{"formula": "gaseous P(NH2)⁺", "case": "doublet, cation of: amidophosphorus", "xc": "ωB97X-D3(BJ)", "Hirshfeld atomic charge of P [e]": 0.67, "Hirshfeld fragment charge of the amide (NH2) ligand [e]": 0.34, "Hirshfeld ρs(P)": 0.92, "Hirshfeld Nα − Nβ for the amido ligand": 0.08}
{"formula": "TiN(100) (clean surface)", "case": "surface N atom (bonded to 5 Ti, and to Hf of the adsorbate; 0.2 Å above the adsorbate-free surface's top heavy atom) beside the adsorbed product of the step Hf(NEtMe)4 → Hf(NEtMe)3* + NEtMe*, coverage 0.86 × 10¹⁴ cm⁻²", "xc": "r2SCAN+rVV10", "remark": "the product may have lower forms", "minimum N–Ti bond length [Å]": 2.20, "longest N–Ti bond [Å]": 2.25, "nitrogen–hafnium bond distance to the adsorbate [Å]": 2.07}
{"formula": "MnP-type NiSi (110) twin boundary with Mn in place of Ni", "case": "solute coverage 1.47 atoms/nm²", "xc": "DFT (r2SCAN)", "shortest Mn-Si contact [Å]": 2.30, "shortest Mn-Ni contact [Å]": 2.60, "Bader-analysis charge state of the manganese solute (negative = electrons gained) [e]": 0.22, "normal expansion relative to the clean grain boundary [Å]": 0.01}
{"formula": "HfO₂/SiO₂ bilayer on (001)-oriented Si₀.₇₅Ge₀.₂₅ epitaxially strained to the Si lattice", "case": "O atom (bonded to 2 Si at 1.64 to 1.65 Å with an angle of 167°; 2.5 Å into the amorphous SiO2 from the Si0.75Ge0.25/SiO2 interface at the channel's lower face) in a stack", "xc": "PBEsol ΔSCF on HSE06 geometries", "remark": "atoms' shifts narrowly missed their lab check; one small model of the interface; the alloy is an ordered stand-in", "O 1s binding energy minus its mean inside the amorphous SiO₂ on the top side of the channel [eV]": 0.19, "initial-state component of the O 1s binding-energy shift, referenced to the average peak position inside the a-SiO₂ on the channel's top surface [eV]": 0.34, "final-state term of ΔBE(O 1s) vs. avg. BE inside a-SiO₂ on the channel's top side [eV]": -0.15}
{"formula": "surface decomposition of CH₃CH₂C* to CH₃CHC* + H* on the Si termination of TaSi₂(10-12)", "xc": "r2SCAN+rVV10//rev-vdW-DF2", "remark": "the same calculation in rev-vdW-DF2 missed its lab check", "forward barrier Ea,fwd, referenced to the adsorbed reactant [eV]": 0.81}
{"formula": "NH₃* dissociation to NH₂* and H* on the Mo(110) surface at a Cp precoverage of 1.7 nm⁻²", "case": "in-plane cell area 1.75 nm²", "xc": "optB88-vdW//rev-vdW-DF2", "remark": "the same calculation in rev-vdW-DF2 missed its lab check on clean surfaces' barriers", "forward barrier Ea,fwd, referenced to the adsorbed reactant [eV]": 0.80, "reverse activation energy relative to the separately adsorbed products [eV]": 1.71}
{"formula": "amorphous HfO₂ surface with an OH density of 6.7 nm⁻²", "case": "etch step *Hf + *OH + HI(g) → *Hf-I + H2O(g) (HI turning OH into H2O), surface area of 1.19 nm² per cell", "xc": "RPBE//r2SCAN+rVV10", "remark": "not checked against measurements; one patch of a glass that a learned potential made", "reaction energy from the separated reactants to the separated products [eV]": -0.32, "reaction energy from the separated reactants to the separated products, at the best site found [eV]": -0.56, "reaction energy from the separated reactants to the adsorbed products, before desorption [eV]": -0.48, "E_des of the gaseous product [eV]": 0.16}
{"formula": "elementary step cyclo[CH₂CH₂CH₂CH₂CH₂]* → cyclo[CH₂CH₂CH₂CH₂CH]* + H* on the Ru(0001) surface", "xc": "optB88-vdW//rev-vdW-DF2", "remark": "the same calculation in rev-vdW-DF2 missed its lab check", "forward barrier Ea,fwd, referenced to the adsorbed reactant [eV]": 0.75, "apparent activation barrier, referenced to the gas-phase reactant [eV]": 0.05}
{"formula": "dissociation of adsorbed CH₃NHC into adsorbed CH₃NC and H on Co(0001)", "xc": "optB88-vdW//rev-vdW-DF2", "remark": "not checked against measurements", "reaction energy relative to isolated adsorbed species, without coadsorbate interactions [eV]": 0.11}
{"formula": "gallium nitride (GaN)", "case": "F on the N site paired with F on the N site, charge 0, atom: Ga with 1 F at 1.91 Å, 2 N at 1.95 Å and 1 Ga at 2.45 Å, 1.9 Å from the defect", "xc": "r2SCAN ΔSCF", "remark": "such values missed their lab check, which had only other elements", "Ga 2p core-electron binding energy shift (ΔCEBE) relative to the pristine lattice [eV]": -0.22, "initial-state contribution to the Ga 2p core-level shift relative to the perfect crystal [eV]": -0.01, "final-state contribution to the Ga 2p core-level shift relative to the perfect crystal [eV]": -0.21}
{"formula": "β-Si₃N₄(0001) slab terminated by 6.0 NH₂ and 6.0 NH per square nanometer of surface", "case": "Ti atom (bonded to 4 I, and to N of the surface) of intact adsorbed TiI4, coverage 0.67 × 10¹⁴ cm⁻²", "xc": "r2SCAN ΔSCF on r2SCAN+rVV10 geometries", "remark": "its lab check passed, but had no case like this; its calibration, in a metal, may not carry over; a bond of the surface opens; less sure, as electrons probably drifted into a level that the hole pulls down; less sure for a transition metal in a compound", "Ti 2p3/2 binding energy (referenced to the vacuum level of the adsorbate-free surface, calibrated to one measured line) [eV]": 460.11}
{"formula": "amorphous Al₂O₃ surface with an OH density of 7.2 nm⁻²", "case": "reaction O-H* + Ru(tmm)(CO)3 → O-Ru(CO)3(tmm·H)* (Ru(tmm)(CO)3 = tricarbonyl(trimethylenemethane)ruthenium) at a full inhibitor layer of aniline (bound by aniline + OH* → C6H6N* + H2O; 4.5 per nm²), less one molecule per cell,, at a gas pressure of 10 Pa, in a 1.11 nm² simulation cell", "xc": "transition-state theory on HSE06-D3(BJ)//r2SCAN+rVV10", "remark": "not checked against measurements; a surface atom is drawn up, over an unknown barrier; from a constrained structure, not a true saddle; one patch of a glass that a learned potential made; the slab has a lower form; with estimated vibrations", "common logarithm of the forward reaction rate coefficient (per second, from the adsorbed state) at 250 °C": -25.2}
{"formula": "gas-phase reaction InMe2(iBu) → InHMe2 + Me2C=CH2", "xc": "transition-state theory on ωB97M(2)//PBE0-D3(BJ)", "remark": "not checked against measurements", "log10 of the first-order rate coefficient at the high-pressure limit, in s⁻¹, at 200 °C": -2.6, "log10 of the first-order rate coefficient at the high-pressure limit, in s⁻¹, at 300 °C": 0.1, "log10 of the first-order rate coefficient at the high-pressure limit, in s⁻¹, at 400 °C": 2.0}
{"formula": "adsorbed WOCl₄ on W(110)", "xc": "rev-vdW-DF2", "remark": "this method missed its lab check; some starts fell apart, so it may be short-lived", "binding energy to the surface (negative if bound) [eV]": -4.74, "formation energy relative to W(s), HCl(g), H₂O(g) and H₂(g) [eV]": -6.07}
{"formula": "rs-AlN with 8.33 cation% Zn and 4.17 cation% V", "case": "zero external stress, random alloy modelled by one Al₄₂Zn₄V₂N₄₈ SQS", "xc": "r2SCAN+rVV10", "ECN of Al": 5.9, "average bond length of Al [Å]": 2.022, "ECN of V": 5.4, "average bond length of V [Å]": 1.963, "ECN of Zn": 5.9, "average bond length of Zn [Å]": 2.120}
{"formula": "noncentrosymmetric orthorhombic Pca2₁ polymorph of Hf₀.₅Zr₀.₅O₂", "case": "(001) epitaxial film, 0% biaxial strain, alloy modeled by one Hf₁₆Zr₁₆O₆₄ SQS", "xc": "r2SCAN+rVV10", "density (ρ) [g/cc]": 8.272, "effective polar phonon frequency ω_eff [1/cm]": 310}
{"formula": "Cu adatom on Cu(110), 1.5% biaxial compression", "xc": "transition-state theory on PBEsol with r2SCAN+rVV10's prefactor", "remark": "not checked against measurements; the prefactor is assumed, and may be tenfold off", "exchange frequency per pathway with a surface atom at 25 °C [s⁻¹]": 3.9e+06, "exchange frequency per pathway with a surface atom at 100 °C [s⁻¹]": 5.8e+07, "exchange frequency per pathway with a surface atom at 250 °C [s⁻¹]": 1.2e+09, "exchange frequency per pathway with a surface atom at 400 °C [s⁻¹]": 6.8e+09}
{"formula": "In-Ga-Zn oxide (amorphous, 3:1:2 metal atomic ratio)", "case": "Zn atom (bonded to 4 O at 1.95 to 2.08 Å), melt-quench model no. 1, without defects", "xc": "r2SCAN with semicore states", "remark": "such values missed their lab check; a learned potential made the glass", "⁶⁷Zn C_Q [MHz]": -18.5}
{"formula": "vacant O site in low-density amorphous InGaZnO₄ (mass density 5.24 g/cm³)", "xc": "hybrid DFT (HSE06)", "remark": "a learned potential made the glass; not checked against measurements; the RPA puts such levels lower in energy", "standard deviation of the (+2/0) charge transition level over sites [eV]": 0.35, "site-to-site standard deviation of the +2/0 thermodynamic transition level, allowing any energy-lowering hop in each charge state [eV]": 0.20, "standard deviation across sites of the ε(+2/0) level, with the +2 and 0 states at the same site [eV]": 0.35}
{"formula": "the gas-phase reaction Hf(NHEt)(NMe2)3 → Hf(NMe2)3 + NHEt", "xc": "CCSD(T)//PBE0-D3(BJ)", "remark": "not checked against measurements", "bond dissociation enthalpy at 298 K [kJ/mol]": 418.1}
{"formula": "amorphous In-Ga-Zn oxide (In:Ga:Zn = 1:3:2)", "case": "O atom (bonded to 1 In and 2 Ga at 1.85 to 2.13 Å), defect-free, quenched sample 7", "xc": "r2SCAN with semicore states", "remark": "such values missed their lab check; a learned potential made the glass", "¹⁷O quadrupolar coupling constant C_Q [MHz]": 5.52}
{"formula": "the aqueous cleavage of the Si-F bond of Si(SiH3)3-F (a cluster model of silicon after a halogen's etch) by H3PO4", "case": "3 further explicit waters, etchant at 1 mol/L, associative path", "xc": "PBE0-D3(BJ)/SMD//B3LYP-D4", "remark": "this method missed its lab check; in ωB97M-V/SMD it lies below a neighboring minimum, so is no barrier from that side", "G(TS1) − G(separated reactants) for Si–O bond formation with H transfer at 25 °C [kJ/mol]": 45.1}
{"formula": "otherwise H-covered Si(001)-2×1", "case": "band of the bend of SiH bonded to B and two Si (mixed with the rock of BH2 bonded to Ge and Si; one mode per cell) at the reacting site after the step BH3(g) → BH2* + H* (at the two atoms of one dimer (bare Si and bare Ge)), 2.4 nm² cell", "xc": "DFT-PBEsol", "remark": "not checked against measurements; the product may have lower forms; rough, from few k-points", "IR intensity per cell summed over both in-plane directions [km/mol]": 710}
{"formula": "hexagonal Zr₅AlPb₃ intermetallic", "sg": "P6₃/mcm", "case": "r2SCAN lattice parameters and atomic positions", "xc": "r2SCAN with spin–orbit coupling + Boltzmann transport with a constant mean free path", "remark": "the same calculation in r2SCAN missed its lab check; the mean Hall coefficient's sign depends on the scattering that is assumed; so anisotropic that a polycrystal's value can lie far from the mean", "ordinary Hall effect (OHE) coefficient in a weak a-axis magnetic field at 295 K (negative for electrons) [×10⁻¹⁰ m³/C]": -1.05, "low-field ordinary RH (295 K, H ∥ c) [×10⁻¹⁰ m³/C]": 2.05, "ordinary ⟨RH⟩ (295 K, B → 0, orientation average) [×10⁻¹⁰ m³/C]": -0.018}